First-principles data

Mg5Cd in Amm2 | PET-OMAD-S (machine-learned potential) | V/N: 21.7 Å3/atom
rhombohedral As2 Cd1 Rb4 in R-3m, on the lattice of K4CdAs2 | PET-OMAD-S+D3(BJ) (machine-learned potential) | c44: 4.21 GPa | Poisson's ratio (Voigt–Reuss–Hill average): 0.383 | polycrystalline longitudinal sound velocity: 2.916 km/s | transverse sound velocity vt of the polycrystalline aggregate: 1.270 km/s | Debye temperature from elastic constants: 130.6 K
orthorhombic Ni2 Si3 W1 in Pmc21 | r2SCAN | calculated energy gap: 0.00 eV
rhombohedral Co1 Ir1 Zr2 in R-3m, on the lattice of Ti2IrCo | HSE12s | total magnetic moment per atom: 0.00 μ_B/atom
cubic Ge1 N1 Sc3 in Pm-3m | LDA | V/N: 15.6 Å3/atom
orthorhombic Fe1 Ga1 Mn1 in Pnma | r2SCAN | min. optical phonon freq. at Γ (imag. as negative): 81.47 1/cm
cubic Cr1 H6 Rb3 in Fm-3m | MACE-MPA-0 (machine-learned potential) | V/N: 17.8 Å3/atom
Zn2SnSiAs4 in I-42m | r2SCAN (remark: doubtful) | me*: 0.15 m_0
orthorhombic Mo1 O8 V2 in Cmm2 | HSE06 | calculated direct gap Eg,dir: 2.558 eV
monoclinic Ca1 Fe1 N2 Sr1 in C2/m, -1.5% uniaxial strain along [100] | AK13 | maximum local spin moment: 3.048 μ_B
tetragonal Ba1 La2 Nb2 O9 in I4/mmm, -1% uniaxial strain along [100] | HSE06 | V/N: 14.1 Å3/atom
cubic Ba1 O6 Ru1 Sr1 Ti1 in F-43m, +4.5% uniaxial strain along [111] | PET-OMat-S (machine-learned potential) | V/N: 13.0 Å3/atom
CsRbHg2SbP in P-3m1 | PBEsol | G_Hill: 15.53 GPa | VRH-averaged elastic modulus E: 38.96 GPa | c11: 69.06 GPa | c12: 28.44 GPa | c13: 9.79 GPa | c33: 30.72 GPa
CoGaGe in P4/nmm, -2.4% biaxial strain in the (001) plane | rMS-RPBEl | calculated energy gap: 0.00 eV
Mg5Zr3 in I4/mmm | MACE-MPA-0 (machine-learned potential) | V/N: 22.4 Å3/atom
tetragonal C1 Si1 in P-4m2 | PET-OMat-S (machine-learned potential) (remark: doubtful: the cell is unstable against strain in DFT) | c44: 104.9 GPa | Poisson's ratio (Voigt–Reuss–Hill average): 0.248 | HV (empirical estimate): 15.38 GPa | polycrystalline longitudinal sound velocity: 9.916 km/s | transverse sound velocity vt of the polycrystalline aggregate: 5.741 km/s | Debye temperature from elastic constants: 859.0 K; vs experimental value: C1 Si1 (3C, F-43m): Debye temperature = 1200 K (300 K); C1 Si1 (P63mc): Poisson's ratio = 0.17 (ceramic, X-ray elastic constant from (2.0.15) plane, sintered, textured, X-ray diffraction under bending); C1 Si1 (hexagonal, P63mc): Knoop hardness = 2400 kgf/mm²; C1 Si1 (phase not stated): longitudinal speed of sound = 13.06 km/s (approximate), transverse speed of sound = 7.43 km/s (ultrasonic)